We ran DFT (r2SCAN) on Hf2Rh5Au in Pbam and found that its ratio of absorption cross-section to particle volume for a small sphere suspended in water at wavelengths of 400 to 700 nm is 9.1 μm²/μm³ and its ratio of absorption cross-section to particle volume for a small sphere suspended in water at wavelengths of 700 to 1350 nm is 5.3 μm²/μm³.
We ran DFT (r2SCAN) on CaNi3Si2 in P6/mmm and found that its volume is 14 Å³ per atom.